{"formula": "H2Mg2SiO5", "sg": "Imm2, #44", "case": "(001)-plane biaxial strain: +1%", "xc": "HSE06@PBE", "computed band gap [eV]": 6.2}
{"formula": "MgCdPbGeO6", "sg": "R3, #146", "xc": "PET-OMat-S (machine-learned potential)", "remark": "without LO-TO splitting", "highest zone-center phonon [cm-1]": 599}
{"formula": "Fe5Pt3Ni2", "sg": "P4/mmm, #123", "case": "uniaxial [100] strain of +0.75%", "xc": "PET-OMat-S (machine-learned potential)", "volume [Å³/atom]": 13}
{"formula": "Sc3Y2AlN6", "sg": "P3m1, #156", "xc": "PBEsol", "computed smallest direct gap [eV]": 1.694}
{"formula": "ordered K0.6Na0.4Cl", "sg": "Immm, #71", "case": "uniaxial strain ∥ [010]: +1%, transverse dimensions constant", "xc": "PET-MAD-S 1.6 (machine-learned potential)", "energy relative to the unstrained cell [meV/atom]": 0.410, "uniaxial stress, positive in tension [GPa]": 0.461}
{"formula": "InGaAlSb3", "sg": "Cm, #8", "xc": "PBE", "computed band gap [eV]": 0.0}
{"formula": "NiAs-type NiTe", "sg": "P63/mmc", "xc": "MACE-MPA-0 (machine-learned potential)", "formation energy [eV/atom]": -0.2, "experiment": "formation enthalpy -8.52 kcal/mol, or -0.185 eV/atom (NiAs type, 298 K)"}
{"formula": "Li3Sb", "sg": "P4/mmm, #123", "xc": "PBEsol", "density [g/cm³]": 3.305, "mean distance to the nearest neighbour [Å]": 2.930, "lattice constant a [Å]": 4.144, "lattice constant c [Å]": 4.170, "mean distance from the Li site to its 12 nearest neighbours [Å]": 2.937, "experiment": "Li3Sb (phase not stated): density 3.2 g/cm³ (290 K)"}
{"formula": "CuCo2BiO4", "sg": "C2/m, #12", "case": "at a pressure of 10 GPa", "xc": "PBEsol", "longest distance from Cu to its first shell of neighbours [Å]": 2.100, "change in volume [%]": -5.194}
{"formula": "BaSrZr2O6", "sg": "P4/mmm, #123", "xc": "PBEsol", "shear modulus (Hill average) [GPa]": 95.21, "Young's modulus (Hill average) [GPa]": 239.2, "elastic constant C11 [GPa]": 331.2, "elastic constant C12 [GPa]": 80.68, "elastic constant C13 [GPa]": 78.68}
{"formula": "Zn5SSe4", "sg": "R3m", "case": "+0.5% biaxial strain in the (0001) plane", "xc": "WC", "electron effective mass [m_e]": 0.11}
{"formula": "SiIn", "sg": "Fm-3m, #225", "xc": "PBE", "density of states within about 0.2 eV of the Fermi level [states/eV per atom]": 0.505, "mean Fermi velocity [10⁵ m/s]": 12.01, "energy relative to the I-4m2 structure [meV/atom]": 2.14}
{"formula": "PbAl2HfO6", "sg": "P4/mmm, #123", "xc": "LAK", "volume [Å³/atom]": 10}
{"formula": "Pb2ScNbO6", "sg": "P4/mmm, #123", "xc": "r2SCAN", "remark": "doubtful", "electron effective mass [m_e]": 0.47}
{"formula": "O1-NiO2", "sg": "P-3m1", "xc": "LDA", "volume [Å³/atom]": 9}
{"formula": "NaLiClI", "sg": "P4/mmm, #123", "xc": "revPBE", "computed smallest direct gap [eV]": 4.549}